tetragonal ordered CdTe0.5Se0.5 [#115], -1.5% isotropic strain within the (001) plane; PW91; V/N 32.6 Å3/atom
orthorhombic ordered Ti0.5Hf0.5O2 [#65], +0.8% isotropic strain within the (001) plane; SevenNet-l3i5 (machine-learned potential); V/N 11.8 Å3/atom
monoclinic PtNi3Si4 [#6], -0.75% isotropic strain within the (001) plane; GFN1-xTB (tight binding) (remark: doubtful: it relaxed to a cell whose proportions differ from the given one's by over 8%); V/N 14.5 Å3/atom
KLaZr2O6 [I-42m], +1.6% biaxial strain in the (001) plane; GGA-PBE; V/N 14.4 Å3/atom